First-principles data

Task: estimate the r²SCAN+rVV10 with HSE06 band edges result for tetragonal copper gallium diselenide (110) with a tetragonal barium hydride iodide (001) overlayer.
Answer: valence offset (film less substrate) -0.593 eV and conduction offset (film less substrate) 1.54 eV